Calculated properties

Formula & Functional & Remark & Thermodynamic threshold energy at 0 K [eV] \\
\hline
gas-phase ion-pair formation e⁻ + ZnMe(GeH3) → ZnMe⁺ + GeH3⁻ + e⁻ & B2GP-PLYP-D3(BJ)//ωB97X-D3(BJ) & not checked against measurements & 8.62 \\
gas-phase dissociative electron attachment e⁻ + BCl(NEt2) → BCl + NEt2⁻ & PBE0-D3(BJ)//ωB97X-D3(BJ) & not checked against measurements & 3.27 \\